Computed values

Q: What does LDA give for a sheet of CuO?
A: The near-Fermi-level density of states (DOS, window half-width ≈ 0.2 eV) is 0.648 states/eV per atom.

Q: What does vdW-DF-C09 give for CsKTeCl6 in F-43m (+3% biaxial strain parallel to (111))?
A: The electron effective mass m* is 0.54 m₀.

Q: What does MACE-MPA-0 (machine-learned potential) give for NbTaAl4 in Imma?
A: The volume is 16 Å3/atom.

Task: estimate the PBEsol result for CsK2 in P63/mmc (-3% biaxial strain in the (0001) plane, other dimensions held).
Answer: near-Fermi-level density of states (DOS, window half-width ≈ 0.4 eV) 0.697 states/eV per atom and direction-averaged in-plane stress σ_ip (positive for tension) -0.588 GPa